Computed values

r²SCAN gives BaVF7 (P2_1/m, monoclinic) a rigidity modulus of 22.2 GPa, a tensile modulus of 56.9 GPa, a Poisson's ratio σ of 0.28, a density ρ of 4.36 g/cc, a B of 42.2 GPa and an elastic anisotropy (universal index) of 0.77.
r²SCAN gives YRhBN (P4/nmm, tetragonal) a rigidity modulus of 90.6 GPa, a tensile modulus of 236 GPa, a Poisson's ratio σ of 0.30, a density ρ of 7.10 g/cc, a B of 199 GPa and an elastic anisotropy (universal index) of 0.34.
r²SCAN gives Gd2Mo4O15 (P-1) a rigidity modulus of 32.8 GPa, a tensile modulus of 83.8 GPa, a Poisson's ratio σ of 0.28, a density ρ of 4.88 g/cc, a B of 61.8 GPa and an elastic anisotropy (universal index) of 0.21.
r²SCAN predicts that Zn2InAl2 (I4/mmm, tetragonal) has a rigidity modulus of 37.2 GPa, a tensile modulus of 94.4 GPa, a Poisson's ratio σ of 0.27, a density ρ of 5.44 g/cc, a B of 67.9 GPa and an elastic anisotropy (universal index) of 0.67.
r²SCAN predicts that Pd3Pt2Sb (Cmmm, orthorhombic) has a rigidity modulus of 42.6 GPa, a tensile modulus of 119 GPa, a Poisson's ratio σ of 0.40, a density ρ of 14.5 g/cc, a B of 195 GPa and an elastic anisotropy (universal index) of 1.8.
r2SCAN+rVV10 gives Sr2SnGeTe4 (P2/m) a rigidity modulus of 25.8 GPa, a tensile modulus of 64.3 GPa, a Poisson's ratio σ of 0.24, a density ρ of 5.45 g/cc, a B of 41.9 GPa and an elastic anisotropy (universal index) of 1.9.
r²SCAN gives SrBi2O4 (I41) a rigidity modulus of 15.7 GPa, a tensile modulus of 42.8 GPa, a Poisson's ratio σ of 0.36, a density ρ of 7.21 g/cc, a B of 50.5 GPa and an elastic anisotropy (universal index) of 1.3. Measurements on SrBi2O4 (C2/m) find a density of 7.392 g/cm³ (from XRD lattice parameters).
r²SCAN gives Ni8ZnP2 (P-1) a rigidity modulus of 56.3 GPa, a tensile modulus of 154 GPa, a Poisson's ratio σ of 0.37, a density ρ of 8.25 g/cc, a B of 199 GPa and an elastic anisotropy (universal index) of 1.0.